- In5AlAsP3Sb2 in Pm: HSE06 (remark: doubtful: it includes the strain energy of another functional's geometry) E_mix (ref. In5AlP4Sb2 and In5AlAs4Sb2, both Pm) -0.628 meV/atom